Simulation summary

According to r²SCAN+rVV10, the band of the Si-H stretch of SiH bonded to three Si (4 modes per cell) on Si(100)-2×1 saturated with one OH and one H per dimer (OH groups aligned on one side of the row) (1.2 nm² surface cell) has a harmonic vibrational frequency of the band's lowest mode of 2146 cm-1 and a position of the band's highest-lying mode in the harmonic approximation of 2152 cm-1. According to r²SCAN+rVV10, the band of the umbrella of CH3 bonded to N (mixed with the antisymmetric deformation of CH3 bonded to Si; 2 modes per cell) at the reacting site after the step O-H* + SiMe2(NMe2)2 → O-SiMe2(NMe2)* + HNMe2 on hydroxylated α-cristobalite SiO₂(101) (single silanols, 4.9 OH/nm²) (1.6 nm² surface cell) (remark: such values missed their lab check in r2SCAN+rVV10; the product may have lower forms) has a harmonic vibrational frequency of the band's lowest mode of 1432 cm-1 and a position of the band's highest-lying mode in the harmonic approximation of 1462 cm-1. At the r²SCAN+rVV10 level, the band of the umbrella of CH3 bonded to Si (3 modes per cell) at the reacting site after the step N-H* + SiMe3Cl → N-SiMe3* + HCl on β-Si₃N₄(0001) with 6.0 NH₂/nm² and 6.0 NH/nm² (1.5 nm² surface cell) (remark: such values missed their lab check in r2SCAN+rVV10; the product may have lower forms) shows a harmonic vibrational frequency of the band's lowest mode of 1251 cm-1, a position of the band's highest-lying mode in the harmonic approximation of 1263 cm-1, a harmonic vibrational frequency for an electric field normal to the surface of 1260 cm-1 and a harmonic wavenumber for an electric field parallel to the surface of 1253 cm-1.